Calculated properties

Crystal, Symmetry, Theory, Remark, Volume [Å³/atom]
Cu2CrI6, No. 146, rev-vdW-DF2, -, 31.7
infinite-layer PrNiO2, -, r²SCAN, doubtful, 12.5